According to DFT (r2SCAN), Ir1 P1 Sr1 (P2_13, cubic) has a C_abs/V of a small sphere in water (400–700 nm) of 15 μm²/μm³ and a C_abs/V of a small sphere in water (700–1350 nm) of 6.4 μm²/μm³.
At the DFT (r2SCAN) level, Cu2 Ir1 Zr1 (I4/mmm, tetragonal) shows a C_abs/V of a small sphere in water (400–700 nm) of 6.5 μm²/μm³ and a C_abs/V of a small sphere in water (700–1350 nm) of 4.6 μm²/μm³.
At the DFT (r2SCAN) level, Pd1 Y4 Zn1 (F-43m, cubic) shows a C_abs/V of a small sphere in water (400–700 nm) of 20 μm²/μm³ and a C_abs/V of a small sphere in water (700–1350 nm) of 5.8 μm²/μm³.
According to r2SCAN+rVV10, As1 Te4 Y5 (I4/mmm, tetragonal) has a C_abs/V of a small sphere in water (400–700 nm) of 14 μm²/μm³ and a C_abs/V of a small sphere in water (700–1350 nm) of 17 μm²/μm³.